| crystal | case | theory | Ga-F distance in the product between the atoms that were meant to bond [Å] |
|---|---|---|---|
| OH/H-terminated GaN(10-10) (one OH per surface Ga, one H per surface N) | etch step *Ga + *OH + HF(g) + H2O(g) → *Ga-F + H2O(g) + H2O(g) (HF turning OH into H2O, with H2O as the proton's relay), computational cell spanning 0.99 nm² in the surface plane | r2SCAN+rVV10 | 3.42 |